Simulation summary

[PBEsol ΔSCF on r²SCAN+rVV10 geometries] clean Ta(110), surface Ta atom (bonded to 10 Ta, and to Ga of the adsorbate; level with the adsorbate-free surface's top heavy atom; one of 3 alike) beside the adsorbed product of the step GaMe3 → GaMe2* + Me*, surface concentration Γ = 0.81 nm⁻² (remark: its lab check passed, but had no case like this; the product may have lower forms): core-level Ta 4f7/2 binding energy (from the Fermi level, calibrated to one measured line) = 21.95 eV, core-level Ta 4f7/2 binding-energy shift (relative to the substrate's own line) = 0.38 eV